Computed values

a mean-field microkinetic model on rev-vdW-DF2 (worse than guessing on published processes) run on thermal ALD of HfSi on Si-terminated HfSi(210) (axes b < c < a) from HfCp2Cl2, then SiCl4, then H2, doses: 10 Pa for 2 s then 100 Pa for 10 s then 100 Pa for 10 s, with 5 s purges (remark: this model missed its lab check; the model has no sink for the precursor's carbon, so any that stays limits growth; some by-products' volatility is assumed; no growth of HfSi, with solid SiC favoured; that may be false, as this functional puts deposition too far uphill) finished: net Hf growth per cycle (300 °C) = 0.00 atoms/nm², net Si growth per cycle (300 °C) = 0.00 atoms/nm²
a mean-field microkinetic model on r²SCAN+rVV10//rev-vdW-DF2 (worse than guessing on published processes) run on thermal ALD of HfN on Hf/N-terminated HfN(100) using HfI4 and then (CH3)3CNH2, doses: 10 Pa for 2 s then 100 Pa for 10 s, with 5 s purges (remark: this model missed its lab check; the model lacks some of a nitride's states, so a lack of growth may be false; no growth of HfN; that may be false, as this functional puts deposition too far uphill) finished: net Hf growth per cycle (100 °C) = 0.00 atoms/nm², net N growth per cycle (100 °C) = 0.00 atoms/nm², net Hf growth per cycle (200 °C) = 0.00 atoms/nm², net N growth per cycle (200 °C) = 0.00 atoms/nm², net Hf growth per cycle (300 °C) = 0.00 atoms/nm², net N growth per cycle (300 °C) = 0.00 atoms/nm²